Computed values

crystal; symmetry; functional; result
Na2TlPSe4; I-42m; DFT (PBEsol); formation enthalpy -0.56 eV/atom
KLiMg2As2; P4mm; DFT (PBEsol); atomic volume 24.7 Å³ per atom